Computed values

r2SCAN + Boltzmann transport with a constant mean free path predicts that Hf9 Ni11 [I4/m] (r²SCAN geometry) (remark: this method missed its lab check; the bands' parts of the mean Hall coefficient nearly cancel, so unequal scattering could change even its sign) has an apparent carrier density from the size of the mean Hall coefficient at 295 K of 1.46 ×10²² cm⁻³ and a Hall mobility at 295 K per nm of mean free path of 1.89 cm²/(V s).
HSE06 + Boltzmann transport with a constant mean free path predicts that tetragonal BaNi₂P₄ (r²SCAN geometry) (remark: the same calculation in r2SCAN missed its lab check) has an apparent carrier density from the size of the mean Hall coefficient at 295 K of 0.776 ×10²² cm⁻³ and a Hall mobility at 295 K per nm of mean free path of 3.68 cm²/(V s).
r2SCAN + spin-orbit coupling + Boltzmann transport with a constant mean free path gives Sn5 Sr3 [Cmcm] (r2SCAN-optimized geometry with lattice parameters b < a < c) (remark: the same calculation in r2SCAN missed its lab check) an apparent carrier density from the size of the mean Hall coefficient at 295 K of 2.54 ×10²² cm⁻³ and a Hall mobility at 295 K per nm of mean free path of 0.724 cm²/(V s).
HSE06 + Boltzmann transport with a constant mean free path gives NbBe2 [Fd-3m] (r2SCAN structure) (remark: the same calculation in r2SCAN missed its lab check) an apparent carrier density from the size of the mean Hall coefficient at 295 K of 2.63 ×10²² cm⁻³ and a Hall mobility at 295 K per nm of mean free path of 1.21 cm²/(V s).